## TiAl5 (space group #12)
HSE06 results
average volume per atom: 16.2 Å³ per atom

## Cu3In2ScO6 (space group #12)
r2SCAN results
ΔEf: -1.73 eV/atom

## Ti6Si2P (space group #189)
PET-OMat-S (machine-learned potential) results
average volume per atom: 15.4 Å³ per atom

## BaTiN2 (space group #129)
HSE06 results
computed direct band gap: 2.014 eV
G_VRH: 51.39 GPa
VRH Young's modulus: 133.5 GPa
elastic constant C11: 196.2 GPa
elastic constant C12: 140.9 GPa
elastic constant C13: 62.94 GPa